Simulation summary

Mg in the Σ19 (331)[1-10] symmetrical tilt grain boundary of fcc Cu, Cu-site substitution, solute areal density 0.9 nm⁻² by r2SCAN + Landauer transport (remark: this method missed its lab check on pure metals' clean boundaries; may not be converged) → ΔRA relative to the clean boundary -0.002 fΩ m², RA product 0.253 fΩ m², electron reflection coefficient R (mean) 22.6 %, Landauer conductance divided by cross-sectional area 0.8947 ×10¹⁵ S/m²
4H-SiC, complex of a boron atom occupying a carbon lattice site and a magnesium atom occupying a silicon lattice site, 4H polytype, charge -2, spin 1/2, on the quasi-cubic site of C and the quasi-cubic site of Si, about C3v symmetry, nucleus: Mg with 3 C at 2.07 Å and 1 B at 2.21 Å, part of the defect, 2.21 Å from the atom with the most spin by PBEsol on HSE06 geometries (remark: the isotropic part lacks core polarization) → isotropic part of the ²⁵Mg hyperfine tensor -11.7 MHz, b(²⁵Mg) = (A∥ − a)/2 -4.23 MHz
the first transition state in the aqueous cleavage of the Si-N bond of Si(NH2)3-NH2 (a cluster model of silicon nitride) by acid hydrolysis with H3O⁺, 2 further explicit waters, etchant at 1 mol/L, associative path; at this point: Si-O forms by B3LYP-D4/C-PCM → Si–N distance to the leaving group 1.698 Å, magnitude of the imaginary wavenumber 120 cm-1, silicon–oxygen separation along the forming bond 2.367 Å, forming bond–leaving group bond angle 83 °
AlN(10-10), with one NH2 on each top Al and one H on each top N, band of the bend of NH bonded to three Al (mixed with the Mo-O stretch of O bonded to Mo; the lower in wavenumber of 2 such; one mode per cell) at the reacting site after the step N-H* + MoO2Cl2 → N-MoO2Cl* + HCl, 0.9 nm² cell by PBEsol (remark: the product may have lower forms) → harm. freq. 970 cm-1